Calculated properties

When orthorhombic ordered Zr0.5Ti0.5Si0.5Ge0.5 (#47) (+1% uniaxial deformation along [001]) is calculated with DFT-r2SCAN, the volume is 17.2 Å³/atom.
We ran DFT-PBEsol on monoclinic AgPt3Au2 intermetallic (#5) (+1.6% biaxial (001) strain at constant perpendicular cell length) and found that its density of states within about 0.2 eV of the Fermi level is 0.753 states/eV per atom, its energy relative to the unstrained cell is 10.95 meV/atom and its mean in-plane stress, positive in tension is 6.631 GPa.